Calculated properties

Sr-Ge co-doped wurtzite AlN with 4.17% Sr and 4.17% Ge on the cation sites, unstressed single-domain crystal, disorder represented by a single Al₄₄Sr₂Ge₂N₄₈ quasirandom cell by HSE06 (remark: the same calculation in r2SCAN+rVV10 missed its lab check) → piezoelectric constant d33 5.6 pm/V, piezoelectric constant d31 -2.2 pm/V, piezoelectric constant d15 -3.3 pm/V, piezoelectric constant d33,f of a clamped film (along c) 4.22 pm/V
diamond cubic Si, Se–Sn defect pair (Se_Si–Sn_Si), charge 0, atom: Se with 3 Si at 2.53 Å and 1 Sn at 2.70 Å, part of the defect by HSE06 ΔSCF on r2SCAN geometries (remark: such values missed their lab check, which had only other elements; one k-point can split like atoms by about 0.3 eV; less sure, as charge may have moved towards the hole) → core-level Se 3d binding-energy shift (relative to Se on Si's site at charge 0) -0.14 eV
HfCl₄ adsorbed on a freestanding MoS₂ monolayer with one S vacancy per 16 top-layer S sites, molecular adsorption, coverage 0.72 nm⁻² by r2SCAN+rVV10 → shortest nonbonded distance from adsorbate Hf to surface S 3.67 Å, largest change in Hf-Cl bond length on adsorption 0.011 Å
am-Ga₂O₃, O atom (bonded to 2 Ga at 1.76 to 1.80 Å), pristine structure from quench run 3 by r2SCAN (remark: such values missed their lab check; a learned potential made the glass) → quadrupole coupling C_Q of ¹⁷O -5.66 MHz, field-gradient asymmetry η 0.63
clean Co(0001), C atom (in C6H6N; bonded to N and 2 C, and to Co of the surface) of the adsorbed product of the step aniline → NHPh* + H* (aniline dissociates at a bond to H), adsorbate coverage of 1.19 per nm² by RPBE ΔSCF on r2SCAN+rVV10 geometries (remark: its lab check passed, but had no case like this; the product may have lower forms) → core-level C 1s binding energy (from the Fermi level, calibrated to one measured line) 285.28 eV
the reaction SiClF2* → SiClF* + F* on Si-terminated IrSi(011) (axes b < a < c) by optB88-vdW//rev-vdW-DF2 (remark: the same calculation in rev-vdW-DF2 missed its lab check) → activation barrier from the adsorbed reactant 0.30 eV
rock salt AlN with Zn on 16.7% of the cation sites and Zr on 16.7% of the cation sites, stress-free, one quasi-random Al32Zn8Zr8N48 cell by HSE06 on r2SCAN+rVV10 geometries (remark: this method missed its lab check) → calculated band gap (counting any defect levels) 2.5 eV
amorphous HfO₂ with 6.7×10¹⁴ F atoms/cm², reaction HfI4* → Hf vacancy + HfI4(g) at a top Hf atom (originally bonded to 5 F and 1 O), 1.19 nm² supercell by ωB97M-V//r2SCAN+rVV10 (remark: not checked against measurements; a state may be metastable; one patch of a glass that a learned potential made; the surface is metastable, as it has a lower form) → desorption energy of the etch product 4.54 eV
Mo₅Ge₃C (P6₃/mcm), after r2SCAN structural relaxation by LAK + Boltzmann transport with a constant mean free path (remark: not checked against measurements) → transverse orbital magnetoresistance Δρ/ρ (averaged over three axes, with field times mean free path at 100 T nm) 2.1 %, transverse orbital magnetoresistance Δρ/ρ (averaged over three axes, with field times mean free path at 1000 T nm) 60 %, longitudinal orbital magnetoresistance Δρ/ρ (averaged over three axes, with field times mean free path at 100 T nm) 0.93 %, longitudinal orbital magnetoresistance Δρ/ρ (averaged over three axes, with field times mean free path at 1000 T nm) 18 %
YPb₂ (Cmcm), at the r2SCAN equilibrium geometry, lattice constants ordered c < a < b by LAK + Boltzmann transport with a constant relaxation time (remark: the same calculation in r2SCAN missed its lab check on Hall coefficients for a constant mean free path; a component's sign depends on the scattering that is assumed) → ordinary weak-field Hall coefficient at 295 K (negative if electron-like) (field along a) -1.08 ×10⁻¹⁰ m³/C, ordinary weak-field Hall coefficient at 295 K (negative if electron-like) (field along b) -1.83 ×10⁻¹⁰ m³/C, ordinary weak-field Hall coefficient at 295 K (negative if electron-like) (field along c) -2.70 ×10⁻¹⁰ m³/C, ordinary weak-field Hall coefficient at 295 K (negative if electron-like) (averaged over directions) -1.87 ×10⁻¹⁰ m³/C
gaseous SiMe2(OMe)2, name: dimethoxydimethylsilane by ωB97M-V without VV10//ωB97X-D3(BJ) → dipole moment 0.30 D
AlCl₂(OCH₂CF₃)⁻(g) → AlCl₂⁻(g) + OCH₂CF₃(g) by ωB97M-V//ωB97X-D3(BJ) (remark: not checked against measurements) → dissociation energy at 0 K 3.71 eV
amorphous SiO₂ with 4.1×10¹⁴ OH/cm², reaction O-[C5H13O2Si]* + Mo(NtBu)2(NMe2)2 → O-Mo(NtBu)2(NMe2)* + [C5H13O2Si]NMe2 (Mo(NtBu)2(NMe2)2 = bis(tert-butylimido)bis(dimethylamido)molybdenum) at a full inhibitor layer of trimethoxy(propyl)silane (bound by Si(nPr)(OMe)3 + H* → SiC5H13O2* + CH4O; 2.8 per nm²), 1.45 nm² supercell, gas pressure 10 Pa by transition-state theory on optB88-vdW//r2SCAN+rVV10 (remark: not checked against measurements; from a constrained structure, not a true saddle; one patch of a glass that a learned potential made; the final products' energy is unknown; the slab has a lower form; with estimated vibrations) → log10 of the net rate per site in s⁻¹, ignoring competing reactions (150 °C) -54.5, log10 of the net rate per site in s⁻¹, ignoring competing reactions (250 °C) -45.6, log10 of the net rate per site in s⁻¹, ignoring competing reactions (350 °C) -39.6
Au₂TiAl (Fm3̄m) by r2SCAN (remark: not checked against measurements; the lattice has imaginary phonons at 295 K in one or more functionals) → share of the Fermi surface area (open sheets) 100 %
OH⁻-induced rupture of the Si–C bond of Si(OH)₃-CH₂SiH₃ (a molecular model of SiC or SiCO) in aqueous media, 2 additional explicit H₂O, etchant at 1 mol L⁻¹, associative reaction path by ωB97M-V/C-PCM//B3LYP-D4 (remark: this method missed its lab check; the change with temperature is unreliable) → log10 of the Eyring rate per bond in s⁻¹ (80 °C, 1 mol/L of etchant) 0.0
amorphous oxide of Ga and Zn in the atomic ratio 1:1, Ga atom (neighbours O at 1.92, 1.96, 2.02, 2.08, 2.10 and 2.21 Å; nearest metal Zn at 2.96 Å; 4.66 Å from the defect) at an O vacancy (charge +1; the missing O was bonded to 1 Ga and 2 Zn; nearest metals Zn at 1.7 Å, Ga at 1.9 Å, Zn at 2.1 Å, Ga at 3.1 Å and Ga at 3.4 Å) by LAK on r2SCAN geometries (remark: not checked against measurements; a learned potential made the glass; the isotropic part lacks core polarization; this form is never the stable one in HSE06) → isotropic ⁶⁹Ga hyperfine coupling 21.8 MHz, principal ⁶⁹Ga hyperfine value (smallest in size) 20.8 MHz, principal ⁶⁹Ga hyperfine value (middle in size) 20.9 MHz, principal ⁶⁹Ga hyperfine value (largest in size) 23.6 MHz
gaseous PtBr(CO), name: bromo(carbonyl)platinum by ωB97M-V//ωB97X-D3(BJ) (remark: not checked against measurements; unsure, as CCSD(T) disagrees; includes a large, rough spin-orbit shift) → vertical electron affinity 3.19 eV, adiabatic electron affinity 3.34 eV
AlH(CH₃)₂ + Si₂H₆ → Al(SiH₃)(CH₃)₂ + SiH₄ (silylation, gas phase) by transition-state theory with Eckart tunneling on PBE0-D3(BJ)//ωB97X-D3(BJ) (remark: not checked against measurements) → log10 of the rate constant in cm³ molecule⁻¹ s⁻¹ (100 °C, high-pressure limit) -21.4, log10 of the rate constant in cm³ molecule⁻¹ s⁻¹ (200 °C, high-pressure limit) -19.9, log10 of the rate constant in cm³ molecule⁻¹ s⁻¹ (300 °C, high-pressure limit) -18.9, log10 of the rate constant in cm³ molecule⁻¹ s⁻¹ (400 °C, high-pressure limit) -18.2
180° polarization domain wall on (314̄0) in wurtzite-structure GaN, IDB*-type boundary kinked every 3½ cells, advancing by displacement of its kinks, biaxially strained by +4% in the plane normal to the polar axis by r2SCAN (remark: not checked against measurements) → wall energy 280.4 mJ/m², barrier for the whole wall to move one step 116.3 mJ/m², change in polarization across the wall 240.2 μC/cm²
trisilylamine adsorbed on Si0.5Ge0.5(100)-(2×1), with one Cl on each dimer atom, molecular adsorption, coverage 0.82 nm⁻² by HSE06-D3//r2SCAN+rVV10 (remark: not checked against measurements; one random arrangement of the alloy; at best metastable, as a reacted form is lower in r2SCAN+rVV10) → adsorption energy (negative if bound) -0.45 eV
gas-phase reaction Sn(nBu)Cl3 → SnHCl3 + C4H8, C4H8: 1-butene by CCSD(T)//PBE0-D3(BJ) (remark: not checked against measurements) → reaction enthalpy at 298 K 129.5 kJ/mol
Ru (P6₃/mmc), substitutional Cd solute on the Ru site at the (0001) deformation fault (I2) by r2SCAN (remark: not checked against measurements; the reference site may not be converged) → segregation energy (on the site nearest the fault plane, negative if bound) -0.794 eV
a-SiBCN (8 at.% H, Si₂₈B₂₄N₅₄C₈H₁₀ supercell), reaction Si-C + H2O → Si-OH + H-C of one molecule with one Si-C bond, at one 1.82 Å bond picked for a low transition state, with the attacked Si bonded to 3 N and 1 C, and the leaving C to 1 B and 2 Si at angles of 106° and 133° to the bond, in the product by r2SCAN+rVV10 (remark: the glass is a bond-switching model; other bonds change too; the attacked bond doesn't fully break) → distance from the attacked Si to the leaving C 1.96 Å, distance from the attacked Si to the molecule's O 1.77 Å, distance from the molecule's O to the transferred H 2.35 Å, distance from the leaving C to the transferred H 1.11 Å
Ge(110) surface with H termination, reaction SiH3(g) + H* → SiH4(g) (abstraction by a radical) at a surface Ge atom, 1.36 nm² supercell by RPBE//r2SCAN+rVV10 (remark: not checked against measurements) → reaction energy (from the separated reactants to the separated products) -0.94 eV, reaction energy (from the separated reactants to the adsorbed products, before desorption) -0.86 eV, desorption energy of the gaseous product -0.08 eV
hydroxylated α-Al2O3(0001), with 15.3 bridging OH per nm², ordered monolayer of the silanetriol C8H20O3Si (O-H* + R-Si(OH)3 → O-Si(OH)2R* + H2O, R = octyl), 5.11 molecules per nm², 1 per cell by rev-vdW-DF2 (remark: this kind of calculation missed its lab check; such tilts were far too large; the silanes aren't cross-linked) → tilt of the tails from the surface normal 4 degrees
*Ti(NH₂)Cl₂ + *H → *Ti(NH₂)Cl + *HCl on the mixed N/Ti-terminated TiN(100) surface by rev-vdW-DF2 (remark: this method missed its lab check; only an estimate, as no saddle converged; a reactant or product has no intact minimum) → activation barrier from the separately adsorbed reactants 2.07 eV
NiO(tmeda) adsorbed on Ni(111), tmeda: tetramethylethylenediamine by rev-vdW-DF2 (remark: this method missed its lab check) → formation energy (against Ni(s), CH4(g), NH3(g), H2O(g) and H2(g)) 4.27 eV
4H-SiC, H interstitial, 4H polytype, charge 0, spin 1/2, about C3v symmetry, nucleus: Si with 4 C at 1.88 to 1.90 Å, 3.65 Å from the atom with the most spin, mean of 3 alike by PBEsol on HSE06 geometries (remark: this charge is never the stable one; the isotropic part lacks core polarization) → isotropic ²⁹Si hyperfine coupling a -11.0 MHz, axial ²⁹Si hyperfine coupling b (A∥ = a + 2b) -0.68 MHz
Ru_5 on bare CoSi₂(111) terminated by a Si-Co-Si trilayer, most stable isomer lying flat on the surface by r2SCAN+rVV10 (remark: the flat form isn't level) → shortest Ru-Ru distance within the cluster 2.38 Å, shortest distance to a surface Si atom 2.31 Å, net Bader charge on the cluster -2.78 e, net Hirshfeld spin moment on the cluster 0.9 μB, adhesion energy against the free cluster frozen in this shape (positive if bound) 23.07 eV
clean Rh(111), Br atom (bonded to 3 Rh of the surface) of reacted HBr (split into Br (on Rh) and H (on Rh)), adsorbate coverage of 1.01 per nm² by r2SCAN on r2SCAN+rVV10 geometries (remark: other products may be lower) → Bader charge of Br (ground state) -0.27 e, Bader charge of Br (with the core hole, counting its charge) 0.07 e, adsorbate's gain of Bader electrons with the core hole (which overstates the charge transfer) 0.67
amorphous InGaZnO₄ quenched at 270 K/ps, Ga atom (bonded to 5 O at 1.85 to 2.03 Å) (the lower in coupling of 2 such), pristine structure from quench run 3 by LAK on r2SCAN geometries (remark: such values missed their lab check; a learned potential made the glass) → quadrupole coupling C_Q of ⁷¹Ga -18.4 MHz
amorphous oxide of In and Ga in the atomic ratio 3:1, O atom (bonded to 3 In and 1 Ga at 1.92 to 2.39 Å), pristine structure from quench run 1 by HSE06 on r2SCAN geometries (remark: such values missed their lab check; a learned potential made the glass) → quadrupole coupling C_Q of ¹⁷O 4.47 MHz